Simulation summary

Within DFT (PBEsol), RbCd2Bi2 (space group I4/mmm) is found to have a logarithmic average phonon frequency ω_log of 3.6 meV, a defect-free London length λL of 80 nm, a clean-limit coherence length of 325 nm, a superconducting gap anisotropy on the Fermi surface of 51 % and a λep⟨(ħω)²⟩ of 26 meV².